Simulation summary

r2SCAN molecular dynamics predicts that a primary W recoil in WS2 (2H stacking, PKA with 6 bonded S, 150-atom cell, 0 K, lattice from r2SCAN+rVV10, launched along [-1 0.52 0.48 0.11] (36° from a bonded neighbour), path 0.9 Å from the W atom 3.0 Å in front, one trajectory with 35.7 eV recoil energy) has a number of surviving S vacancies of 0.00, a number of surviving W vacancies of 1, a residual misplaced atom count (interstitial, shifted or anti-site) of 1, a number of replacement atoms (excluding antisites) of 0.00 and a final displacement of the primary knock-on atom of 2.3 Å.